Simulation summary

* orthorhombic Hf3NiGe2 (hafnium nickel germanide) (space group #62), (100)-oriented surface, film 5.3 angstroms in thickness: HSE06 (remark: doubtful) electron affinity 4.10 eV
* Al2CO (space group I-42d), (110) surface, 4.7 Å film: HSEsol electron affinity 4.04 eV
* trigonal GeO6SrTe (space group #149), (11-20)-oriented surface, film 7.6 angstroms in thickness: r²SCAN electron affinity 4.87 eV
* rhombohedral Cs4BeP2 (cesium beryllium phosphide) (space group #166), (11-20)-oriented surface, film 6.0 angstroms in thickness: PBEsol electron affinity 1.05 eV
* monoclinic AcHO2 (space group #4), (100)-oriented surface, film 8.5 angstroms in thickness: rMGGAC electron affinity 0.85 eV
* monoclinic CaAs2 (calcium arsenide) (space group #11), (010)-oriented surface, film 5.7 angstroms in thickness: r²SCAN electron affinity 3.80 eV
* MgSi2O5 (space group Cmcm), (001) surface, 9.6 Å film: HSE06 electron affinity 3.26 eV
* tetragonal RbMgSb (rubidium magnesium antimonide) (space group #129), (100)-oriented surface, film 17.0 angstroms in thickness: TM electron affinity 2.45 eV
* tetragonal AlAs2In2P (space group #119), (100)-oriented surface, film 4.2 angstroms in thickness: PBEsol electron affinity 3.68 eV
* rhombohedral ordered Sc0.4In0.6N (space group #160), (11-20)-oriented surface, film 5.2 angstroms in thickness: HSE06 electron affinity 3.37 eV
* rhombohedral ZrS2 (zirconium sulfide) (space group #166), ultrathin sheet, 4L: r²SCAN+D3(BJ)-ATM electron affinity 5.45 eV
* monoclinic SnTaNbO6 (tin tantalum niobium oxide) (space group #8), (010)-oriented surface, film 3.8 angstroms in thickness: HSE06 electron affinity 2.88 eV
* orthorhombic YScO3 (yttrium scandium oxide) (space group #62), (001)-oriented surface, film 8.1 angstroms in thickness: r²SCAN+D3(BJ) electron affinity 1.92 eV
* orthorhombic GaAl2As3 (gallium aluminum arsenide) (space group #31), (100)-oriented surface, film 10.0 angstroms in thickness: PBEsol electron affinity 4.54 eV
* orthorhombic GeLa2S5 (space group #55), (100)-oriented surface, film 3.9 angstroms in thickness: r²SCAN electron affinity 5.15 eV
* monoclinic AsGeSe (space group #12), ultrathin sheet, 5L: HISS electron affinity 4.05 eV
* VSnPt2Se8 (space group C2/m), sheet, 2 layers: BEEF-vdW electron affinity 5.29 eV
* SnGeS3 (space group P21/c), sheet, 1 layer: HSE06 electron affinity 3.41 eV
* trigonal TiMn2O6 (titanium manganese oxide) (space group #162), (10-10)-oriented surface, film 4.1 angstroms in thickness: HSE06 (remark: not the ground state) electron affinity 6.52 eV
* tetragonal Ga2GeSe (space group #122), (110)-oriented surface, film 6.1 angstroms in thickness: HISS electron affinity 4.45 eV
* Ga2Te5 (space group C2/m), sheet, 2 layers: LDA electron affinity 4.40 eV
* tetragonal Cl5Cs2MoO (space group #107), (100)-oriented surface, film 3.6 angstroms in thickness: LDA electron affinity 4.36 eV
* cubic KNa2P (potassium sodium phosphide) (space group #225), (110)-oriented surface, film 10.1 angstroms in thickness: vdW-DF-cx electron affinity 2.56 eV
* InGaSeTe (space group P3m1), sheet, 1 layer: PBEsol+D3 (remark: doubtful) electron affinity 4.75 eV